Computed values

formula	symmetry	functional	result
TaReO6	C2/m	r2SCAN+rVV10	magnetic moment per atom 0.00 μB per atom
Lu$_{5}$Ni$_{2}$Bi	No. 140	r2SCAN	average volume per atom 23.0 A^3/atom